Calculated properties

According to r²SCAN with HSE06 band edges, La replacing Si (La_Si) in zinc-blende Ge0.5Si0.5 (space group F-43m) (remark: not converged with the cell's size; less sure for a partly filled d or f shell; a charge may not be stable; this method missed its lab check) has a (0/+1) defect level above the top of the valence band of 0.47 eV, a (0/+1) defect level below the bottom of the conduction band of 0.63 eV, a (-1/0) defect level above the top of the valence band of 0.59 eV and a (-1/0) defect level below the bottom of the conduction band of 0.50 eV.

According to r²SCAN, Ca-Ge co-doped h-BN-like AlN (12.5% Ca, 12.5% Ge of cation sites), constrained to be planar (fully relaxed, single Al36Ca6Ge6N48 SQS) (remark: not checked against measurements) has a unit-cell dimension a of 3.379 Å and a unit-cell parameter c of 4.294 Å.